Within DFT (r2SCAN), scheelite-type sodium perrhenate is found to have an effective mass of conduction electrons within the a–b plane of 2.5 m₀ and an electron m* (∥ c) of 5.8 m₀.
Within DFT (r2SCAN), monoclinic Na$_{2}$Cr$_{2}$PuS$_{6}$ (C2/m) is found to have a m$_{e}$* along b of 2.4 m₀, an effective mass of electrons along the crystallographic a axis of 2.4 m₀ and an effective electron mass along c* of 32 m₀.
rhombohedral BaNiMo$_{2}$O$_{8}$ (R-3) was studied in r2SCAN+U, where its effective mass of conduction electrons within the a–b plane equals 7.8 m₀ and its electron m* (∥ c) equals 11 m₀.
monoclinic Ag$_{2}$PdF$_{7}$ (C2/c) was studied in DFT (r2SCAN), where its effective electron mass at 6° to the c direction equals 2.2 m₀, its m$_{e}$* along b equals 9.2 m₀ and its electron effective mass m* along a direction tilted 6° from the reciprocal axis a* equals 14 m₀.